PET-OMAD-S (machine-learned potential) gives tetragonal LiLaBi2O7 in I-4m2 a volume of 15.2 Å³/atom.
DFT (PBEsol) predicts that tetragonal Mo2N has a lattice constant a of 4.216 Å, a lattice constant c of 7.958 Å, a density of 9.669 g/cm³, a mean distance to the nearest neighbour of 2.074 Å, a shortest distance from N to its first shell of neighbours of 2.074 Å and a longest distance from N to its first shell of neighbours of 2.110 Å. Experiment gives it a = 4.204 Å (β, tetragonal) and a density of 9.3 g/cm³ (β, tetragonal).
DFT (PBE) predicts that cubic Y3ScMg4 in Im-3m has a volume of 26.5 Å³/atom.
TPSS gives orthorhombic HfTi3Si4 in Pmmm a density of states within about 0.2 eV of the Fermi level of 0.549 states/eV per atom.